DFT results

formula; system; theory; remark; result
MFM capacitor at 0 V (ferroelectric: tetragonal P4mm PbTiO3 (001), both electrodes: Pt (001)); 13 cation planes thick, ending in TiO2, fcc Pt strained to fit the film, abrupt single-domain model, at the interface that the polarization points toward; r2SCAN+rVV10; not checked against measurements; "interlayer spacing between the last cation layer of the film and the first electrode layer 2.04 Å; rumpling of the electrode's first atomic plane 0.00 Å; Bader charge per unit area of the electrode half nearer the interface -1.92 e/nm²; average Bader charge of the film's outermost O atoms -1.18 e; signed distance from the film's outermost cation plane to its outermost oxygen atom (outward positive) -0.38 Å"
(0001)-oriented wurtzite-type Al0.67Sc0.33N between B-terminated ZrB2(0001) electrodes at zero bias; 8 cation planes thick, ordered alloy with zigzag chains of the rarer cation, AlB2-type ZrB2 strained to fit the film, abrupt single-domain model, at the interface that the polarization points away from; r2SCAN+rVV10; not checked against measurements; "interlayer spacing between the last cation layer of the film and the first electrode layer 2.24 Å; rumpling of the electrode's first atomic plane 0.48 Å; Bader charge per unit area of the electrode half nearer the interface 5.01 e/nm²; average Bader charge of the film's outermost N atoms -2.18 e; signed distance from the film's outermost cation plane to its outermost nitrogen atom (outward positive) 0.49 Å"
wurtzite-phase Al0.67Sc0.33N(0001) layer between two platinum (111) contacts held at the same potential; 8 cation planes thick, ordered alloy with zigzag chains of the rarer cation, fcc Pt strained to fit the film, abrupt single-domain model, with Mg in place of all the outermost cations at its top interface, polarized toward the top interface, polarity named as it started, at the interface that the polarization points toward; r2SCAN+rVV10; "not checked against measurements; the film didn't stay uniform, so its phase and any polarization are only the starting ones; the film reconstructed here"; "interlayer spacing between the last cation layer of the film and the first electrode layer 2.44 Å; rumpling of the electrode's first atomic plane 0.04 Å; Bader charge per unit area of the electrode half nearer the interface -2.02 e/nm²; average Bader charge of the film's outermost N atoms -1.87 e; signed distance from the film's outermost cation plane to its outermost nitrogen atom (outward positive) 1.16 Å"
TiN/o-HfO2/TiN stack in short circuit ((001)-oriented Pca2_1 film, Ti-terminated (111) electrodes); 8 cation planes thick, rock-salt TiN strained to fit the film, abrupt single-domain model, polarization counted from cubic fluorite, at the interface that the polarization points toward; r2SCAN+rVV10; not checked against measurements; "interlayer spacing between the last cation layer of the film and the first electrode layer 2.59 Å; rumpling of the electrode's first atomic plane 0.25 Å; Bader charge per unit area of the electrode half nearer the interface 4.06 e/nm²; average Bader charge of the film's outermost O atoms -1.34 e; signed distance from the film's outermost cation plane to its outermost oxygen atom (outward positive) 1.38 Å"